1. hexagonal ZnWN₂ (P6₃mc, #186): r2SCAN frequency-pressure slope of the highest phonon mode 4.8 cm-1/GPa, mode Grüneisen parameter of the highest-frequency phonon 1.48, minimum phonon Gruneisen parameter with a low-frequency cutoff of 50 cm-1 -3.4, bulk modulus 268 GPa
2. monoclinic YAgW₂O₈ (C2/m, #12): r2SCAN volume per atom 13 Å^3/atom